Simulation summary

Formula; System; Functional; (001) surface energy γ for the lowest-energy termination at the silicon-rich limit [J/m²]; Work function of the most stable (001) termination in the Si-rich limit [eV]
alpha-Ta5Si3; face: (0 0 1), rich: Si; r²SCAN; 2.07; 4.70